Calculated properties

compound, system, functional, remark, lower bound for the base-10 logarithm of the ratio of uptake rates on Cl-passivated Si versus SiO2 at 250 °C, lower bound for the base-10 logarithm of the ratio of uptake rates on Cl-passivated Si versus SiO2 at 400 °C, lower bound for the base-10 logarithm of the ratio of uptake rates on Cl-passivated Si versus SiO2 at 550 °C, log₁₀ of the Cl-terminated Si to SiO2 uptake-rate ratio at 250 °C (upper limit), log₁₀ of the Cl-terminated Si to SiO2 uptake-rate ratio at 400 °C (upper limit), log₁₀ of the Cl-terminated Si to SiO2 uptake-rate ratio at 550 °C (upper limit)
"(100)-oriented Si substrate (2×1, every dimer atom bonded to one Cl) relative to an amorphous SiO2 substrate (4.1 OH/nm²)", "initial uptake of MoOCl4 with no inhibitor, precursor at 10 Pa", transition-state theory on HSE06-D3(BJ)//r2SCAN+rVV10 (no better than guessing on published processes), "r2SCAN+rVV10 missed its lab check on sticking probabilities; first steps on ideal surfaces, not a film's selectivity; one patch of a glass that a learned potential made; the limits are for a further step that takes 1 s or no time; the slab has a lower form; this approach missed its lab check on selectivity; uptake on Cl-terminated Si may be too low", -17.4, -16.1, -15.2, -10.6, -8.2, -6.7